DFT results

RPBE predicts that Fe3CoSi4(10-11) (space group R3) (slab: large) has a DFT-RPBE adsorption energy E_ads of H of -0.15 eV, a DFT-RPBE adsorption energy E_ads of N of 0.04 eV and a DFT-RPBE ΔΔE_ads(H − N) of -0.19 eV. RPBE gives a (1 1 1)-oriented surface of lanthanum nickel carbide (LaNiC2) (space group Amm2) a DFT-RPBE adsorption energy E_ads of H of -1.09 eV. RPBE gives MnCo2Al4(0001) (space group R-3m) a DFT-RPBE adsorption energy E_ads of H of -0.45 eV. RPBE gives Ru3Ir(0001) (space group R-3m) (slab: large) a DFT-RPBE adsorption energy E_ads of H of -0.27 eV. RPBE gives Ir5PtBeZnAl4(0 1 0) (space group Imm2) a DFT-RPBE adsorption energy E_ads of H of -0.57 eV, an E_ads of OH (RPBE) of -0.42 eV and an energy of adsorption of H minus that of OH using the Hammer–Hansen–Nørskov revised PBE (RPBE) functional of -0.15 eV. RPBE gives the (112) surface of TiCuGe (space group I4/mmm) (slab: large) a DFT-RPBE adsorption energy E_ads of H of -0.26 eV, a DFT-RPBE adsorption energy E_ads of N of -0.32 eV and a DFT-RPBE ΔΔE_ads(H − N) of 0.06 eV. RPBE predicts that a (0 2 1)-oriented surface of scandium monosilicide (ScSi) (space group Cmcm) has a DFT-RPBE adsorption energy E_ads of H of -0.09 eV. RPBE predicts that TaMnGa4Al2(0 0 1) (space group P-4m2) has a DFT-RPBE adsorption energy E_ads of H of -0.36 eV.